migration of the H atom deeper into Ru at its (10-10) surface, adsorbed hydrogen at 14.4 atoms/nm² (10 per cell), the least strongly bound atom entering from its preferred surface site to the preferred site 0–2.15 Å deep, co-adsorbates left on the surface, classical over-barrier hopping without tunneling; RPBE + harmonic transition-state theory on rescaled rev-vdW-DF2 geometries and vibrations (remark: not checked against measurements; the saddle leads to a state with another adatom moved); base-10 logarithm of the rate constant in s⁻¹ at 200 °C: 0.3; base-10 logarithm of the rate constant in s⁻¹ at 300 °C: 2.5; base-10 logarithm of the rate constant in s⁻¹ at 400 °C: 4.1
Si₃N₄ on (001)-oriented Si, N atom (bonded to 2 Si at 1.66 to 1.67 Å with an angle of 128°; 2.5 Å from the defect's centre; 0.3 Å into the amorphous Si3N4 from the interface) at interstitial H (charge -1; 0.8 Å into the Si from the interface) in a stack; PBEsol ΔSCF on HSE06 geometries (remark: atoms' shifts narrowly missed their lab check; one small model of the interface); N 1s XPS peak shift toward higher binding energy from the average position inside the amorphous Si₃N₄ before the defect is introduced: -2.27 eV; initial-state component of the N 1s binding-energy shift, referenced to the average peak position inside the pristine a-Si₃N₄: -1.68 eV; core-hole screening part of the nitrogen 1s XPS peak shift from the mean position inside the defect-free amorphous Si₃N₄ layer: -0.59 eV
amorphous In-Ga-Zn oxide (In:Ga:Zn = 2:3:1), In atom (neighbours O at 2.11, 2.18, 2.18 and 2.20 Å; H at 1.79 Å; nearest metal Ga at 2.82 Å; 1.79 Å from the defect) at interstitial H (charge -1; as H on metal; nearest metals In at 1.8 Å, In at 2.1 Å, Ga at 2.7 Å, Ga at 2.8 Å and In at 3.2 Å); DFT-r2SCAN (remark: not checked against measurements; a learned potential made the glass; the structure isn't a minimum in HSE06; usually not the lowest form at this charge; includes a lasting rearrangement of the glass; without the cell's charged background, about 0.2 eV higher per unit of positive charge; with the core hole its sign may differ); In 1s BE shift (initial state only) vs. mean In BE of the defect-free film: 0.54 eV; In 1s BE shift (initial state only, same atom, defective minus pristine): -0.01 eV
amorphous phase of Nb₂O₅, reaction Nb-O + HCl → Nb-Cl + H-O of one molecule with one Nb-O bond, scission of a representative 1.94 Å bond, with 7 O around the attacked niobium and 2 Nb subtending 166° at the leaving oxygen; r2SCAN+rVV10 (remark: a learned potential made the glass; the molecule falls apart with no barrier; the attacked bond doesn't fully break); calculated supercell band gap at Γ in the product state: 2.55 eV
Bi(NH₂OH)(OH)(H₂O)₅²⁺ (aq), capped octahedral, singlet, ligand bound by 1 amine N, protonated at O on N; ligand, in any protonation state: hydroxylamine; B3LYP-D4/C-PCM with 12 explicit outer waters; Bi–N(ligand amine) distance (mean): 2.524 Å; average Bi–O(hydroxide) bond length: 2.217 Å; average bismuth–water bond length: 2.580 Å; no. of H-bonds donated to outer H₂O: 12; H-bond count with outer waters (solute as acceptor): 5
a-InGaZnO (In:Ga:Zn = 3:1:2), In atom (bonded to 5 O and 1 H; to 6 O without the defect; 2.08 Å from the defect) at an O vacancy holding two H (charge +2; as one H on metal and a hydroxyl; the missing O was bonded to 1 In and 2 Zn; nearest metals Zn at 1.9 Å, Zn at 2.0 Å, In at 2.1 Å, In at 3.3 Å and Ga at 3.4 Å); HSE06 on r2SCAN geometries (remark: such values missed their lab check, which had only other elements; a learned potential made the glass; the sign means little, as η is near 1); quadrupole coupling constant C_Q of ¹¹⁵In: -40 MHz
V_In near the Al₂O₃/In₀.₅Ga₀.₅As(001) interface (As-terminated In₀.₅Ga₀.₅As), 8.4 Å into In₀.₅Ga₀.₅As from interface 2, lower As-terminated (001) In₀.₅Ga₀.₅As against Al₂O₃, site bonded to 4 As; TASK (remark: one site in one model; a metastable level in HSE06; the defect moves or rebonds away from this site; the same calculation in HSE06 missed its lab check); (+3/+2) charge transition level above the VBM of In₀.₅Ga₀.₅As: 0.00 eV
GaInO₄Zn (P2/m, no. 10), Li_Zn-Li_Zn complex, ordered cation arrangement, net magnetization 0 μB (q = 0), 1 μB (q = -1), local-minimum rather than ground-state structure for q = -1; DFT-r2SCAN (remark: one vibration describes it poorly; less sure for a partly filled level; one charge would lose its carrier to a band; from an extrapolated curve; such values missed their lab check); HR factor, q = 0, starting at the q = -1 geometry: 29; HR factor, q = -1, starting at the q = 0 geometry: 94
As vacancy in the interfacial region of pseudomorphic Al₀.₂₅Ga₀.₇₅As on GaAs(001), depth 6.4 Å in GaAs from interface 1, 4 Ga nearest neighbours; DFT-HSE06 (remark: one site in one model; one charge is only metastable; this method missed its lab check); optical (vertical) defect level for charge +2 → +1, referenced to the valence band edge of GaAs: 0.40 eV; Franck-Condon relaxation energy in charge state +1 after the vertical transition from +2: 0.62 eV; configuration-coordinate difference ΔQ between the +2 and +1 charge states: 11.5 amu^½ Å
diamond cubic Si (Fd-3m, no. 227), B_Si-Te_Si complex, total magnetic moment 0 μB for q = +1 and 1 μB for q = 0; HISS (remark: depends on the cell's size; this method missed its lab check); ε(+/0) − E_v: 1.34 eV; E_c − ε(+/0): 0.08 eV
a-InGaZnO (In:Ga:Zn = 1:4:1), O atom (neighbours Ga at 1.83 Å (which has 4 O), Ga at 1.85 Å (4 O), In at 2.24 Å (5 O); 2.34 Å from the defect) at an O vacancy (charge +2; the missing O was bonded to 2 Ga and 1 Zn; nearest metals Ga at 2.1 Å, Ga at 2.4 Å, Ga at 2.8 Å, Ga at 3.0 Å and Zn at 3.2 Å); LAK on r2SCAN geometries (remark: such values missed their lab check; a learned potential made the glass); ¹⁷O quadrupole coupling constant (C_Q): 5.63 MHz; EFG asymmetry parameter η: 0.17
O vacancy plus F close to the interface between SiO₂ and the (1-100) face of GaN, within non-crystalline SiO₂, 0.7 Å from interface no. 1; DFT-HSE06 (remark: one site in one model; this method missed its lab check); isotropic HFCC (69Ga) of the atom with the largest spin population, charge state 0: 2425.2 MHz
V_O near the a-Hf₀.₅Zr₀.₅O₂/a-SiO₂ interface, 5.4 Å into the amorphous SiO2 from interface 1, total charge 0, reaction: Si-Si + H2 → Si-H + H-Si; DFT-HSE06 (remark: one path at one site in one model; not checked against measurements); ΔE‡ (forward): 3.38 eV
the aqueous oxidation of the Si-Ge bond of SiH2F-GeH3 (a cluster model of SiGe) by HO2⁻, 3 further explicit waters, etchant at 1 mol/L, multistep oxidation; DLPNO-CCSD(T)/CBS//B3LYP-D4 plus ωB97M-V/SMD solvation (remark: this method missed its lab check; the change with temperature is unreliable; ωB97M-V's barriers for Ge and SiGe are far above those from measured etch rates); log10 of the Eyring rate constant per bond (s⁻¹) at 80 °C and 1 M etchant: 9.3
reaction Ti(N(CH3)2)3(Cp)* → Ti(cyclo[CCHCHCHCH])(N(CH3)2)3* + H* on Si-terminated C54-TiSi2(111) precovered with 7.7 CH3 per nm², supercell area of 1.82 nm²; harmonic transition-state theory on r2SCAN+rVV10//rev-vdW-DF2 (remark: the same calculation in rev-vdW-DF2 missed its lab check on clean surfaces' barriers; the barrier may be too high, as the path starts above the reactants' lowest state; the surface itself rearranges; the layer rearranges into a higher form than its reference, and a lower one may exist; may be too fast, as any rise to the separated fragments isn't counted); log10 of the reactive sticking coefficient at 300 °C, neglecting site blocking by the layer: -26.6
α-cristobalite SiO₂(101) with a single-silanol surface concentration of 4.9 × 10¹⁴ cm⁻², reaction O-W(NtBu)2(NMe2)* + H → O-W(NtBu)2(NMeCH2)* + H2 (hydrogen abstraction by a radical; following O-H* + W(NtBu)2(NMe2)2 → O-W(NtBu)2(NMe2)* + HNMe2; the grafted W is bonded to one O of the surface), cell area 1.63 nm²; r2SCAN+rVV10; ZPE correction to the activation energy relative to the adsorbed state: -0.08 eV; ZPE correction to the TS energy (relative to separated reactants): -0.07 eV; ZPE(separated products) − ZPE(separated reactants): -0.10 eV